Calculations on hexanethiol adsorbed on amorphous Si3N4 with 4.3 NH2 and 4.3 NH per nm² (1.16 nm² cell) with r²SCAN+rVV10 (remark: one patch of a glass that a learned potential made; the slab has a lower form) yield a shortest hydrogen–nitrogen distance, from the molecule to the surface of 2.12 angstrom, a shortest sulfur–hydrogen distance, from the molecule to the surface of 2.48 angstrom and a Q_Bader(adsorbate) of -0.03 e.
Calculations on (2,4-dimethylpentadienyl)(ethylcyclopentadienyl)ruthenium adsorbed on AlN(0001) with every outermost Al atom capped, 75% by NH₂ and 25% by NH₃ (1.00 nm² supercell) with r²SCAN+rVV10 (remark: crowded by its periodic images; the polar slab has an unscreened field) yield a shortest hydrogen–nitrogen distance, from the molecule to the surface of 2.44 angstrom and a Q_Bader(adsorbate) of -0.01 e.